With LDA, we obtain for GeSi4C5 [R3m] a formation energy from the elements of 0.39 eV/atom.

Calculations on SnPbSTe [No. 25] (biaxial ε_∥ = +1.5%, (001) plane) with r²SCAN yield an average volume per atom of 31.9 Å3/atom.

With MEAM (force field), we obtain for Mn2Fe3 [Fmmm] (-2.4% uniaxial strain along [010]) a strain energy per atom of 3.989 meV/atom and a σ (uniaxial, tension positive) of -4.350 GPa.

With PBE, we obtain for InZnNiSb [No. 156] an average volume per atom of 19.8 Å3/atom.